Simulation summary

1. O₂Si≡Si• centre near the SiO2/Si(111) interface, 1.4 Å into the amorphous SiO2 from interface 1, total charge 0, reaction: Si• + HCl → Si-Cl + H: RPBE (remark: one path at one site in one model; the released atom ends up bonded, not free; the start was held apart, and is no minimum; the path dips below its start; not checked against measurements) reaction energy, ΔE -1.14 eV
2. O dangling bond (backed by one Si) near the interface of SiO2 on the polar faces of 4H-SiC, 3.3 Å into the amorphous SiO2 from interface 1, the Si face, (0001), of 4H-SiC against SiO2, total charge +1, reaction: among the atoms of O-H + H on an anion, a step that breaks Si-C, O-H and O-H and forms C-H and O-H: hybrid DFT (HSE06) (remark: one path at one site in one model; an end point may not be fully relaxed; this method missed its lab check) reaction energy, ΔE -0.95 eV
3. a regular Si-O bond near the interface of amorphous Al2O3 on amorphous SiO2, 0.4 Å into the amorphous Al2O3 from interface 1, total charge 0, reaction: Si-O + H2 → Si-H + H-O: hybrid DFT (HSE06) (remark: one path at one site in one model; not checked against measurements) reaction energy, ΔE 0.72 eV
4. regular Si-O bond near the interface of nitrided SiO2 on Si0.75Ge0.25(110) strained to Si, 0.0 Å into the amorphous SiO2 from interface 1, total charge 0, reaction: among the atoms of Si-O + H2, a step that breaks H-H and forms Si-H and O-H: RPBE (remark: one path at one site in one model; not checked against measurements) reaction energy, ΔE 1.23 eV